Simulation summary

We ran optB86b-vdW on a (110)-oriented surface of tetragonal Ni2AuCu [P4mm, No. 99] (7.7-Å-thick slab) (remark: doubtful: it includes the strain energy of another functional's geometry) and found that its E_surf is 1.9 J/m^2.

We ran revTPSS on a (001)-oriented surface of tetragonal RuAl2 [I4/mmm, No. 139] (8.4-Å-thick slab) and found that its E_surf is 1.9 J/m^2.

We ran DFT (r2SCAN) on a (10-10)-oriented surface of rhombohedral NaLuSe2 [R-3m, No. 166] (10.4-Å-thick slab) and found that its E_surf is 1.3 J/m^2.

We ran N12 on the (100) surface of Ta5Co [Cmmm] (9.1 Å film) (remark: doubtful: it includes the strain energy of another functional's geometry) and found that its E_surf is 2.6 J/m^2.

When a (010)-oriented surface of monoclinic Ni2AuAgSn4 [C2/m, No. 12] (4.1-Å-thick slab) is calculated with DFT (PBEsol), the E_surf is 1.0 J/m^2.

We ran DFT (PBEsol) on the (11-20) surface of CaAuAs [P63mc] (6.6 Å film) and found that its E_surf is 0.8 J/m^2.

We ran DFT (PBEsol) on a (001)-oriented surface of orthorhombic ZrNiSi2 [Cmcm, No. 63] (5.7-Å-thick slab) and found that its E_surf is 1.8 J/m^2.

We ran DFT (r2SCAN) on a (110)-oriented surface of tetragonal Be2SeTe [I-42d, No. 122] (9.5-Å-thick slab) and found that its E_surf is 0.5 J/m^2.

We ran r²SCAN+SOC on a (100)-oriented surface of tetragonal CaPd2In7 [I4/mmm, No. 139] (6.9-Å-thick slab) (remark: doubtful: it includes the strain energy of another functional's geometry) and found that its E_surf is 0.8 J/m^2.

When a (101)-oriented surface of tetragonal YCoSb2 [P4/nmm, No. 129] (7.8-Å-thick slab) is calculated with DFT (r2SCAN), the E_surf is 0.9 J/m^2.

When a (010)-oriented surface of orthorhombic CdHg2S3 [Imm2, No. 44] (12.4-Å-thick slab) is calculated with HISS (remark: doubtful: it includes the strain energy of another functional's geometry), the E_surf is 0.3 J/m^2.

We ran SOGGA on a (010)-oriented surface of eta-AuSn4 [Ccce, No. 68] (5.9-Å-thick slab) (remark: doubtful: it includes the strain energy of another functional's geometry) and found that its E_surf is 0.4 J/m^2.